Task: estimate the r2SCAN result for Mg₂Pd₃In (No. 164).
Answer: formation energy per atom -0.71 eV atom⁻¹

Q: What does r2SCAN give for Sr₂Ru₇O₁₈ (No. 2)?
A: The average atomic basin volume of strontium from Bader analysis is 17.0 Å3, the average atomic basin volume of ruthenium from Bader analysis is 10.2 Å3 and the average atomic basin volume of oxygen from Bader analysis is 11.7 Å3.